Simulation summary

[r2SCAN] polar orthorhombic (Pca21) ZrO2, (111) film at -3% biaxial strain, single domain, axis 1 the long one and 3 along the polarization as counted from fluorite (remark: not checked against measurements): elastic constant C11 = 430 GPa, elastic constant C22 = 406 GPa, elastic constant C33 = 376 GPa, elastic constant C23 = 134 GPa, elastic constant C13 = 137 GPa, elastic constant C12 = 183 GPa
[HSE06] polar orthorhombic (Pca21) ZrO2 with C on 3.12% of the cation sites, stress-free, one quasi-random Zr31CO64 cell, single domain, axis 1 the long one and 3 along the polarization as counted from fluorite (remark: not checked against measurements): elastic constant C11 = 331 GPa, elastic constant C22 = 379 GPa, elastic constant C33 = 384 GPa, elastic constant C23 = 125 GPa, elastic constant C13 = 99 GPa, elastic constant C12 = 124 GPa
[r2SCAN] gallium-doped wurtzite Al0.75Sc0.25N (8.33% of cation sites), (0001) film at -1% biaxial strain, one quasi-random Al32Sc12Ga4N48 cell, single domain (remark: not checked against measurements): elastic constant C11 = 339 GPa, elastic constant C12 = 154 GPa, elastic constant C13 = 128 GPa, elastic constant C33 = 282 GPa, elastic constant C44 = 97 GPa
[HSE06] wurtzite-type AlN with beryllium substituted on 12.5% and zirconium on 12.5% of the cation sites, stress-free, one quasi-random Al36Be6Zr6N48 cell, single domain (remark: not checked against measurements; linear only in small strains): elastic constant C11 = 344 GPa, elastic constant C12 = 146 GPa, elastic constant C13 = 122 GPa, elastic constant C33 = 266 GPa, elastic constant C44 = 111 GPa
[HSE06] calcium-doped wurtzite ZnO (25% of cation sites), stress-free, one quasi-random Zn36Ca12O48 cell, single domain (remark: not checked against measurements): elastic constant C11 = 175 GPa, elastic constant C12 = 107 GPa, elastic constant C13 = 96 GPa, elastic constant C33 = 140 GPa, elastic constant C44 = 39 GPa
[HSE06] scandium-doped wurtzite AlN (20.8% of cation sites), stress-free, one quasi-random Al38Sc10N48 cell, single domain: elastic constant C11 = 344 GPa, elastic constant C12 = 146 GPa, elastic constant C13 = 127 GPa, elastic constant C33 = 270 GPa, elastic constant C44 = 109 GPa
[LDA] polar orthorhombic (Pca21) HfO2 with Lu on 12.5% of the cation sites and Nb on 12.5% of the cation sites, stress-free, one quasi-random Hf24Lu4Nb4O64 cell, single domain, axis 1 the long one and 3 along the polarization as counted from fluorite (remark: not checked against measurements): elastic constant C11 = 403 GPa, elastic constant C22 = 399 GPa, elastic constant C33 = 380 GPa, elastic constant C23 = 135 GPa, elastic constant C13 = 127 GPa, elastic constant C12 = 162 GPa
[PBEsol] vacancy-compensated Mn-doped Pca2₁ Hf0.5Zr0.5O2, Mn on 9.38% of cation sites and vacancies on 4.69% of O sites, stress-free, one quasi-random Zr15Hf14Mn3O61 cell, single domain, axis 1 the long one and 3 along the polarization as counted from fluorite (remark: not checked against measurements): elastic constant C11 = 313 GPa, elastic constant C22 = 342 GPa, elastic constant C33 = 341 GPa, elastic constant C23 = 119 GPa, elastic constant C13 = 109 GPa, elastic constant C12 = 133 GPa
[HSE06] ZrO2 (Pca2₁) doped with Sn at 12.5% of the cation sublattice, stress-free, one quasi-random Zr28Sn4O64 cell, single domain, axis 1 the long one and 3 along the polarization as counted from fluorite (remark: not checked against measurements): elastic constant C11 = 215 GPa, elastic constant C22 = 375 GPa, elastic constant C33 = 365 GPa, elastic constant C23 = 114 GPa, elastic constant C13 = 38 GPa, elastic constant C12 = 81 GPa
[r2SCAN] wurtzite AlN with B on 20.8% of the cation sites, stress-free, one quasi-random Al38B10N48 cell, single domain (remark: not checked against measurements): elastic constant C11 = 443 GPa, elastic constant C12 = 147 GPa, elastic constant C13 = 123 GPa, elastic constant C33 = 405 GPa, elastic constant C44 = 136 GPa
[PBEsol] vacancy-compensated Ba-doped Pca2₁ ZrO2, Ba on 3.12% of cation sites and vacancies on 1.56% of O sites, (111) film at +2% biaxial strain, one quasi-random Zr31BaO63 cell, single domain, axis 1 the long one and 3 along the polarization as counted from fluorite (remark: not checked against measurements): elastic constant C11 = 278 GPa, elastic constant C22 = 328 GPa, elastic constant C33 = 333 GPa, elastic constant C23 = 104 GPa, elastic constant C13 = 78 GPa, elastic constant C12 = 100 GPa
[PBEsol] polar orthorhombic (Pca2_1) HfO2, La on 6.25% of cation sites, Gd on 6.25% of cation sites, compensating O vacancies on 3.12% of O sites, stress-free, one quasi-random Hf28La2Gd2O62 cell, single domain, axis 1 the long one and 3 along the polarization as counted from fluorite (remark: not checked against measurements): elastic constant C11 = 340 GPa, elastic constant C22 = 369 GPa, elastic constant C33 = 373 GPa, elastic constant C23 = 134 GPa, elastic constant C13 = 118 GPa, elastic constant C12 = 144 GPa
[r²SCAN+rVV10] magnesium-doped wurtzite ZnO (58.3% of cation sites), stress-free, one quasi-random Mg28Zn20O48 cell, single domain (remark: not checked against measurements): elastic constant C11 = 206 GPa, elastic constant C12 = 117 GPa, elastic constant C13 = 105 GPa, elastic constant C33 = 173 GPa, elastic constant C44 = 49 GPa
[r2SCAN] vacancy-compensated Bi-doped Pca2₁ Hf0.5Zr0.5O2, Bi on 12.5% of cation sites and vacancies on 3.12% of O sites, stress-free, one quasi-random Hf14Zr14Bi4O62 cell, single domain, axis 1 the long one and 3 along the polarization as counted from fluorite (remark: not checked against measurements): elastic constant C11 = 267 GPa, elastic constant C22 = 325 GPa, elastic constant C33 = 325 GPa, elastic constant C23 = 113 GPa, elastic constant C13 = 83 GPa, elastic constant C12 = 112 GPa
[LDA] vacancy-compensated Sc-doped Pca2₁ HfO2, Sc on 12.5% of cation sites and vacancies on 3.12% of O sites, (111) film at -2% biaxial strain, one quasi-random Hf28Sc4O62 cell, single domain, axis 1 the long one and 3 along the polarization as counted from fluorite (remark: not checked against measurements): elastic constant C11 = 412 GPa, elastic constant C22 = 423 GPa, elastic constant C33 = 407 GPa, elastic constant C23 = 153 GPa, elastic constant C13 = 140 GPa, elastic constant C12 = 185 GPa
[HSE06] wurtzite GaN with a Sc cation site fraction of 25% and every dopant column along c fully occupied, stress-free, Ga36Sc12N48 cell, single domain (remark: not checked against measurements): elastic constant C11 = 307 GPa, elastic constant C12 = 140 GPa, elastic constant C13 = 116 GPa, elastic constant C33 = 287 GPa, elastic constant C44 = 85 GPa
[r²SCAN+rVV10] wurtzite Al0.75Sc0.25N with Ca on 2.08% of the cation sites and O on 2.08% of the anion sites, stress-free, one quasi-random Al35Sc12CaN47O cell, single domain (remark: not checked against measurements): elastic constant C11 = 320 GPa, elastic constant C12 = 148 GPa, elastic constant C13 = 129 GPa, elastic constant C33 = 241 GPa, elastic constant C44 = 102 GPa
[r2SCAN] Si-doped wurtzite AlN with Si on 6.25% of cation sites and charge-compensating vacancies on 2.08% of cation sites, (0001) film at 0% biaxial strain, one quasi-random Al44Si3N48 cell, single domain (remark: not checked against measurements): elastic constant C11 = 396 GPa, elastic constant C12 = 133 GPa, elastic constant C13 = 102 GPa, elastic constant C33 = 374 GPa, elastic constant C44 = 120 GPa
[r²SCAN+rVV10] Sn-doped polar orthorhombic (Pca2_1) Hf0.5Zr0.5O2 with Sn on 6.25% of the cation sites and uncompensated vacancies on 1.56% of the O sites, stress-free, one quasi-random Hf15Zr15Sn2O63 cell, single domain, axis 1 the long one and 3 along the polarization as counted from fluorite (remark: not checked against measurements): elastic constant C11 = 353 GPa, elastic constant C22 = 376 GPa, elastic constant C33 = 372 GPa, elastic constant C23 = 121 GPa, elastic constant C13 = 98 GPa, elastic constant C12 = 131 GPa
[LDA] cerium-doped Pca2_1 ZrO2 (12.5% of cation sites) with the dopants filling neighbouring cation planes perpendicular to the polar c axis successively, stress-free, Zr28Ce4O64 cell, single domain, axis 1 the long one and 3 along the polarization as counted from fluorite (remark: not checked against measurements): elastic constant C11 = 373 GPa, elastic constant C22 = 394 GPa, elastic constant C33 = 379 GPa, elastic constant C23 = 143 GPa, elastic constant C13 = 136 GPa, elastic constant C12 = 165 GPa
[PBEsol] boron-doped wurtzite GaN (4.17% of cation sites), (0001) film at -1% biaxial strain, one quasi-random Ga46B2N48 cell, single domain (remark: not checked against measurements): elastic constant C11 = 371 GPa, elastic constant C12 = 145 GPa, elastic constant C13 = 99 GPa, elastic constant C33 = 413 GPa, elastic constant C44 = 93 GPa
[HSE06] boron-doped wurtzite GaN (2.08% of cation sites), stress-free, one quasi-random Ga47BN48 cell, single domain (remark: not checked against measurements): elastic constant C11 = 372 GPa, elastic constant C12 = 135 GPa, elastic constant C13 = 98 GPa, elastic constant C33 = 406 GPa, elastic constant C44 = 102 GPa
[PBEsol] polar orthorhombic (Pca2_1) Hf0.5Zr0.5O2, La on 12.5% of cation sites, Si on 6.25% of cation sites, compensating O vacancies on 3.12% of O sites, stress-free, one quasi-random Hf13Zr13La4Si2O62 cell, single domain, axis 1 the long one and 3 along the polarization as counted from fluorite (remark: not checked against measurements): elastic constant C11 = 279 GPa, elastic constant C22 = 287 GPa, elastic constant C33 = 302 GPa, elastic constant C23 = 102 GPa, elastic constant C13 = 105 GPa, elastic constant C12 = 113 GPa
[PBEsol] yttrium-doped wurtzite Ga0.75Sc0.25N (16.7% of cation sites), stress-free, one quasi-random Ga28Sc12Y8N48 cell, single domain (remark: not checked against measurements): elastic constant C11 = 235 GPa, elastic constant C12 = 133 GPa, elastic constant C13 = 118 GPa, elastic constant C33 = 175 GPa, elastic constant C44 = 68 GPa